Computed values

r2SCAN+rVV10 predicts that rhombohedral Cs6O2BrCl (space group R3, no. 146) has an energy offset between the first and second valence bands of 0.00 eV.
r2SCAN+rVV10 gives rhombohedral ScY3Cs4Se8 (space group R-3m, no. 166) a Cs 5p PDOS per atom integrated over occupied states of 6.0, a normalized first moment of the occupied Cs 5p projected density of states about the VBM of -8.42 eV, an Y 4d PDOS per atom integrated over occupied states of 1.7, a Sc 3d PDOS per atom integrated over occupied states of 1.5, a Se 4p PDOS per atom integrated over occupied states of 4.9 and a normalized first moment of the occupied Se 4p projected density of states about the VBM of -1.57 eV.
DFT-r2SCAN gives orthorhombic PdMo5Ta6 (space group Immm, no. 71) an absorption cross section per unit volume of a small sphere in water from 400 to 700 nm of 11 μm²/μm³ and an absorption cross section per unit volume of a small sphere in water from 700 to 1350 nm of 3.6 μm²/μm³.
r2SCAN+rVV10 gives monoclinic Cs6Br5Cl (space group C2/m, no. 12) an energy offset between the first and second valence bands of 0.00 eV.
DFT-r2SCAN predicts that cubic VKRb2H6 (space group Fm-3m, no. 225) has an n-type DOS effective mass of 12 mₑ, a 300 K effective density of conduction-band states NC of 1e+21 per cm³, a splitting between the lowest CB and the next like-spin CB of 1.72 eV, an energy separation to the opposite-spin conduction band minimum of 0.84 eV, a m*_DOS,h of 33 mₑ and a Nv at 300 K of 4.8e+21 per cm³.
DFT-r2SCAN gives orthorhombic In4AuPtSr2 (space group Amm2, no. 38) an interband contribution to ε2 at 3 eV of 13 and an interband contribution to ε2 at 5 eV of 4.2.
DFT-r2SCAN gives tetragonal AlYO2S (space group P4mm, no. 99) an energy above the convex hull of 72 meV per atom, an E_coh per atom of 6.33 eV atom⁻¹ and a D_calc of 4.10 g/cm³.
r2SCAN shifted to the HSE06 gap with spin–orbit coupling gives tetragonal PbBa4Se5 (space group I4, no. 79) an ordinary index no at 589 nm (E ⊥ c) of 2.61 and a real part of the refractive index for E ∥ c at 589 nm of 2.69.
DFT-r2SCAN predicts that Mg3Cu4Al2 (space group C2/m) has an interband contribution to ε2 at 3 eV of 12 and an interband contribution to ε2 at 5 eV of 4.1.
DFT-HSE06 gives cubic RhBaRbH6 (space group F-43m, no. 216) a calculated bandgap energy of 4.24 eV.
DFT-r2SCAN gives tetragonal AlIr3Ca2Si4 (space group P-4m2, no. 115) a hyperbolic spectral bandwidth Δ(ħω) of 0.00 eV and a mean interband ε″ (800–2500 nm) of 39.
DFT-r2SCAN gives rhombohedral MgLa4 (space group R-3m, no. 166) a hyperbolic spectral bandwidth Δ(ħω) of 0.00 eV and a mean interband ε″ (800–2500 nm) of 52.
DFT-r2SCAN predicts that hexagonal Al3Ir2RhZr3 (space group P-62m, no. 189) has a N(EF) including spin-orbit coupling of 0.45 per eV per atom and a cohesive energy including spin-orbit coupling of 6.05 eV atom⁻¹.
r2SCAN+U predicts that CaCr2(P2O7)2 (space group P1) has a shortest P–O bond length of 1.47 Å, a shortest Cr–O bond length of 1.95 Å and a shortest Ca–O bond length of 2.18 Å.
DFT-r2SCAN predicts that orthorhombic ZrAsTe (space group Immm, no. 71) has a λ at the reflectance dip of 550 nm and a reflectance R(λ_dip) of 39 %.
r2SCAN shifted to the HSE06 gap predicts that tetragonal PtCs4S (space group P4/mmm, no. 123) has a calculated excess of the optical onset over the energy gap of 0.33 eV, a photon energy at which the direct absorption coefficient reaches 10 μm⁻¹ of 3.18 eV, an α_direct at λ = 589 nm of 0.00 per μm and an ideal PCE at 0.5 μm absorber thickness (direct transitions only) of 12.8 %.
r2SCAN+rVV10 predicts that C20H30MnN16O4S2 (space group P-1) has a modulus of rigidity of 4.6 GPa, an elastic modulus of 12.4 GPa, a Poisson's ratio of 0.36, a D_calc of 1.54 g/cm³, a bulk modulus (K) of 13.2 GPa and a universal anisotropy index (5G_V/GR + KV/KR − 6) of 2.8.
r2SCAN+U predicts that orthorhombic Mn3O2F4 (space group Pmn21, no. 31) has a shortest Mn–O bond length of 1.88 Å and a shortest Mn–F bond length of 1.97 Å.
DFT-r2SCAN gives CuSi (space group Pnma) an ωp of 3.05 eV, a vF,rms of 6.10 ×10⁵ m/s, a product of resistivity and mean free path of 36.0 ×10⁻¹⁶ Ω m², a minimum plasma frequency of 2.16 eV, a largest principal plasma frequency of 4.11 eV and a ρλ along the most favorable axis of 21.5 ×10⁻¹⁶ Ω m².
DFT-r2SCAN predicts that tetragonal GaZn3La (space group I4mm, no. 107) has a Ga 4s PDOS per atom integrated over occupied states of 1.4, a Ga 4s-band center vs. EF (occupied states) of -6.39 eV, a Ga 4p PDOS per atom integrated over occupied states of 3.1 and a Ga 4p-band center vs. EF (occupied states) of -2.28 eV.
DFT-r2SCAN gives cubic InPtNiTi (space group F-43m, no. 216) an interband contribution to ε2 at 3 eV of 21 and an interband contribution to ε2 at 5 eV of 11.
r2SCAN+rVV10 predicts that monoclinic NpFr2S3 (space group C2/c, no. 15) has an electron mass parallel to the c-axis of 2.7 mₑ.
DFT-r2SCAN predicts that monoclinic MgTeO4 (space group P21/c, no. 14) has a shortest Te–O bond length of 1.85 Å and a shortest Mg–O bond length of 2.07 Å.
r2SCAN+rVV10 gives hexagonal RhLa2As2 (space group P63/mmc, no. 194) an interband contribution to ε2 at 3 eV of 8.3 and an interband contribution to ε2 at 5 eV of 7.6.